Crystal & Case & Method & Remark & Result \\
\hline
the gas-phase oxidative addition RhCl(PF3) + H2O → RhH(OH)Cl(PF3) & - & CCSD(T)//ωB97X-D3(BJ) & the same calculation in ωB97M-V missed its lab check on activation energies; its basis overbinds saddles with such heavy atoms, so the barrier is probably too low & activation enthalpy at 298 K (from separated reactants, singlet path) -0.3 kJ/mol \\
gas-phase reaction AlH2(SH) → AlH + H2S & - & CCSD(T)//PBE0-D3(BJ) & not checked against measurements & activation enthalpy at 298 K (one step) 277.3 kJ/mol \\
exchange reaction NbCl$_5$(g) + SiH$_2$I$_2$(g) → NbCl$_4$I(g) + SiH$_2$ClI(g) & - & r2SCAN-D4//ωB97X-D3(BJ) & not checked against measurements & activation enthalpy at 298 K (from separated reactants, singlet path) 69.9 kJ/mol \\
gas-phase reaction Si(OiPr)4 + HF → SiF(OiPr)3 + iPrOH & - & r2SCAN-D4//PBE0-D3(BJ) & not checked against measurements; the barrier from the reactants' complex may be much higher & activation enthalpy at 298 K (one step, from separated reactants) 40.2 kJ/mol \\
gas-phase reaction Si(CH3)3(NHSi(CH3)3) + Si(OH)3(Si(OH)3) → Si(CH3)3(Si(OH)3) + Si(CH3)3(NHSi(OH)3) & second reactant: a molecular model of an oxygen vacancy, which is an Si-Si bond; surface modeled: silica & PW6B95-D3(BJ)//ωB97X-D3(BJ) & not checked against measurements & activation enthalpy at 298 K (from separated reactants, singlet path) 98.9 kJ/mol \\
the gas-phase ligand exchange PtCl2(CO)2 + BH3 → PtHCl(CO)2 + BH2Cl & - & CCSD(T)//ωB97X-D3(BJ) & not checked against measurements; its basis overbinds saddles with such heavy atoms, so the barrier is probably too low & activation enthalpy at 298 K (from separated reactants, singlet path) -15.4 kJ/mol \\
vapor-phase conversion of TiI4 to Ti((CH3)3CNH)I3 by protonolysis with (CH3)3CNH2 (byproduct HI) & - & PBE0-D3(BJ)//ωB97X-D3(BJ) & the same calculation in ωB97M-V missed its lab check on activation energies & activation enthalpy at 298 K (from separated reactants, singlet path) 32.9 kJ/mol \\
the gas-phase reaction Sb(SiMe3)3 + NH3 → Sb(SiMe3)2(NH2) + SiHMe3 & - & CCSD(T)//PBE0-D3(BJ) & not checked against measurements; the barrier from the reactants' complex may be much higher & activation enthalpy at 298 K (one step, from separated reactants) 243.2 kJ/mol \\
gas-phase reaction SbH2(NMe2) → SbH3 + MeN=CH2 & - & r2SCAN-D4//PBE0-D3(BJ) & not checked against measurements & activation enthalpy at 298 K (one step) 267.4 kJ/mol \\
gas-phase reaction Zr(nBu)Cl3 → ZrHCl3 + C4H8 & C4H8: 1-butene & ωB97M(2)//PBE0-D3(BJ) & not checked against measurements; the saddle lies below the separated products & activation enthalpy at 298 K (one step) 109.3 kJ/mol \\
gas-phase reaction TiCl4 + H2S → TiCl3(SH) + HCl & - & r2SCAN-D4//PBE0-D3(BJ) & not checked against measurements; the barrier from the reactants' complex may be much higher & activation enthalpy at 298 K (one step, from separated reactants) 71.4 kJ/mol \\
gas-phase reaction SnEt4 + H2O → SnEt3(OH) + C2H6 & - & CCSD(T)//PBE0-D3(BJ) & not checked against measurements; the barrier from the reactants' complex may be much higher & activation enthalpy at 298 K (one step, from separated reactants) 145.0 kJ/mol \\
gas-phase reaction SiH2(NEt2)2 + NH3 → SiH2(NH2)(NEt2) + HNEt2 & - & PBE0-D3(BJ) & not checked against measurements; the barrier from the reactants' complex may be much higher & activation enthalpy at 298 K (one step, from separated reactants) 99.2 kJ/mol; activation entropy at 298 K and 1 bar (one step, from separated reactants) -171 J/(mol K) \\
the gas-phase reaction Ga(OMe)3 → GaH(OMe)2 + HCHO & - & PBE0-D3(BJ) & not checked against measurements & activation enthalpy at 298 K (one step) 163.8 kJ/mol; activation entropy at 298 K and 1 bar (one step) -11 J/(mol K) \\
the gas-phase reaction MoOF4 + SiH3OH → Mo(OSiH3)(OH)F4 & second reactant: a molecular model of a lone silanol, in its smallest model; surface modeled: silica & PBE0-D3(BJ)//ωB97X-D3(BJ) (ωB97X-V for some structures) & not checked against measurements & activation enthalpy at 298 K (from separated reactants, singlet path) 81.2 kJ/mol \\
the gas-phase ligand exchange SiBr4 + Si2H6 → SiHBr3 + SiH3SiH2Br & - & r2SCAN-D4//ωB97X-D3(BJ) & not checked against measurements & activation enthalpy at 298 K (from separated reactants, singlet path) 161.8 kJ/mol \\
protonolysis reaction WOCl$_4$(g) + HI(g) → WOCl$_3$I(g) + HCl(g) & - & PBE0-D3(BJ)//ωB97X-D3(BJ) & the same calculation in ωB97M-V missed its lab check on activation energies & activation enthalpy at 298 K (from separated reactants, singlet path) 34.0 kJ/mol \\
gas-phase reaction MoCl6 + NH3 → MoCl5(NH2) + HCl & - & CCSD(T)//PBE0-D3(BJ) & not checked against measurements; the barrier from the reactants' complex may be much higher & activation enthalpy at 298 K (one step, from separated reactants) 53.0 kJ/mol \\
gas-phase reaction Hf(OtBu)4 + HF → HfF(OtBu)3 + tBuOH & - & ωB97M(2)//PBE0-D3(BJ) & not checked against measurements; the saddle lies below the separated products; the reactants first form a complex; the barrier from the reactants' complex may be much higher & activation enthalpy at 298 K (one step, from separated reactants) -45.0 kJ/mol \\
vapor-phase addition reaction between Ta((CH$_3$)$_3$CN)(N(CH$_3$)$_2$)3 and CH$_3$OH that yields Ta((CH$_3$)$_3$CNH)(N(CH$_3$)$_2$)3(CH$_3$O) & - & PBE0-D3(BJ)//ωB97X-D3(BJ) & not checked against measurements & activation enthalpy at 298 K (from separated reactants, singlet path) -0.6 kJ/mol \\
the gas-phase reaction ZnCl(StBu) → ZnCl(SH) + Me2C=CH2 & - & r2SCAN-D4//PBE0-D3(BJ) & not checked against measurements & activation enthalpy at 298 K (one step) 187.0 kJ/mol \\
gas-phase reaction SiMe3(OiPr) → SiMe3(OH) + propene & - & PBE0-D3(BJ) & not checked against measurements & activation enthalpy at 298 K (one step) 251.9 kJ/mol; activation entropy at 298 K and 1 bar (one step) 11 J/(mol K) \\
gas-phase reaction Ru(CH2CHCH2)2(cod) → Ru(cyclo[CH2CH2CHCHCH2CHCHCH])(CH2CHCH2) + CH3CHCH2 & cod: 1,5-cyclooctadiene & rev-vdW-DF2//PBE0-D3(BJ) & the same calculation in ωB97M-V missed its lab check on main-group barriers & activation enthalpy at 298 K (one step) 231.8 kJ/mol \\
the gas-phase oxidative addition Ir(CH2CHCH2)(CO)2 + SiH2Cl2 → Ir(CH2CHCH2)(SiH2Cl)Cl(CO)2 & - & PBE0-D3(BJ)//ωB97X-D3(BJ) & the same calculation in ωB97M-V missed its lab check on activation energies & activation enthalpy at 298 K (from separated reactants, singlet path) 55.0 kJ/mol \\
the gas-phase reaction Ta(NMe2)5 + HF → TaF(NMe2)4 + HNMe2 & - & r2SCAN-D4//PBE0-D3(BJ) & not checked against measurements; the reactants first form a complex; the barrier from the reactants' complex may be much higher & activation enthalpy at 298 K (one step, from separated reactants) -49.4 kJ/mol \\
the gas-phase reaction Ru(dmpd)2 → Ru(CH3C(CH2)CHC(CH2)CH2) + Hdmpd & Hdmpd: 2,4-dimethyl-1,3-pentadiene, dmpd: 2,4-dimethylpentadienyl & optB88-vdW//PBE0-D3(BJ) & the same calculation in ωB97M-V missed its lab check on main-group barriers; the saddle lies below the separated products & activation enthalpy at 298 K (one step) 237.8 kJ/mol \\
gas-phase reaction Si(tBu)(NMe2)3 → SiH(NMe2)3 + Me2C=CH2 & - & ωB97M(2)//PBE0-D3(BJ) & not checked against measurements & activation enthalpy at 298 K (one step) 361.6 kJ/mol \\
the gas-phase reaction RuCp(allyl)(CO) + H2 → RuCpH(CO) + propene & - & ωB97M-V//PBE0-D3(BJ) & not checked against measurements; oxidative addition wasn't searched & activation enthalpy at 298 K (one step, from separated reactants) 190.6 kJ/mol; Gibbs energy of activation at 298 K and 1 bar (one step, from separated reactants) 221 kJ/mol; Gibbs energy of activation at 500 K and 1 bar (one step, from separated reactants) 243 kJ/mol; Gibbs energy of activation at 700 K and 1 bar (one step, from separated reactants) 266 kJ/mol \\
gas-phase reaction AgCp + H2O → Ag(OH) + CpH & - & r2SCAN-D4//PBE0-D3(BJ) & not checked against measurements; the saddle lies below the separated products; the barrier from the reactants' complex may be much higher & activation enthalpy at 298 K (one step, from separated reactants) 4.3 kJ/mol \\
the gas-phase reaction Y(vinyl)3 → YH(vinyl)2 + C2H2 & - & PBE0-D3(BJ) & not checked against measurements; the saddle lies below the separated products & activation enthalpy at 298 K (one step) 155.9 kJ/mol; activation entropy at 298 K and 1 bar (one step) -3 J/(mol K) \\
the gas-phase reaction Ta(OMe)5 → TaH(OMe)4 + HCHO & - & r2SCAN-D4//PBE0-D3(BJ) & not checked against measurements; the saddle lies below the separated products & activation enthalpy at 298 K (one step) 204.8 kJ/mol \\
gas-phase reaction SiPh(OMe)3 + NH3 → Si(NH2)(OMe)3 + C6H6 & - & ωB97M(2)//PBE0-D3(BJ) & not checked against measurements; the barrier from the reactants' complex may be much higher & activation enthalpy at 298 K (one step, from separated reactants) 189.9 kJ/mol \\